{"compound": "InAl3N3P", "space_group": "Pm", "method": "DFT (PBEsol)", "remark": "without LO-TO splitting", "ω_max(Γ) [1/cm]": 685}
{"compound": "HfGeO4", "space_group": "Cmmm", "method": "r2SCAN meta-GGA", "remark": "without LO-TO splitting", "ω_max(Γ) [1/cm]": 826}